DFT results

h-boron nitride, pair made of an O-for-N substitution and a missing B atom, experimental lattice parameters, charge state -1, S = 1/2, approximately C_2v symmetry; PBEsol on HSE06 geometries; spin population summed over all B atoms 0.04 electrons; spin population summed over all N atoms 0.96 electrons; spin population summed over all O atoms 0.00 electrons